When orthorhombic BeZn2Te3 in Imm2, orthorhombic is calculated with r2SCAN+rVV10, the shear modulus of elasticity is 30 GPa and the Young's modulus E is 76 GPa.

We ran r2SCAN on UAl4C4 in I4/m and found that its shear modulus of elasticity is 105 GPa and its Young's modulus E is 263 GPa.

We ran r2SCAN on orthorhombic AlCoW6Ta2 in Pmma, orthorhombic and found that its shear modulus of elasticity is 121 GPa and its Young's modulus E is 314 GPa.

We ran r2SCAN on rhombohedral Pt2RhRu7 in R3m, rhombohedral and found that its shear modulus of elasticity is 142 GPa and its Young's modulus E is 371 GPa.

When orthorhombic Ga4As2O9 in Pmc2_1, orthorhombic is calculated with r2SCAN, the shear modulus of elasticity is 60 GPa and the Young's modulus E is 154 GPa.

When CaMo2F14 in R-3 is calculated with r2SCAN+U+rVV10, the shear modulus of elasticity is 7 GPa and the Young's modulus E is 18 GPa.

When orthorhombic AcCsSiO4 in Pnma, orthorhombic is calculated with r2SCAN, the shear modulus of elasticity is 23 GPa and the Young's modulus E is 60 GPa.

We ran r2SCAN on tetragonal MgCs2Br2Cl2 in I4/mmm, tetragonal and found that its shear modulus of elasticity is 8 GPa and its Young's modulus E is 20 GPa.